Calculated properties

## ScTiP2 (R-3m)
HSE06 results
electronic density of states near the Fermi level (within about 0.2 eV): 0.425 states/eV per atom
mean magnitude of the group velocity on the Fermi surface: 5.391 10⁵ m/s

## Ag2Zn (I4/mmm)
HSE12s results
calculated bandgap: 0.00 eV